Computed values

Crystal, Case, Theory, Remark, "Vertical defect level above the valence band edge of amorphous InGaZnO₄, charge state +1 to +2 [eV]", E_relax after vertical transition (+1 → +2) [eV], Configuration coordinate displacement ΔQ for the +2/+1 transition [amu^½ Å]
a-SiO₂/a-InGaZnO₄ interface with a nearby oxygen vacancy, "3-coordinated site (all In) in amorphous InGaZnO₄, 1.2 Å away from interface 2", HSE, one site in one model; a metastable level; the glass itself may hold the carrier; includes a wider rearrangement of the stack; not converged with the cell's size; a lower structure may be missing; this method missed its lab check; includes rebonding, 0.73, 1.74, 23.5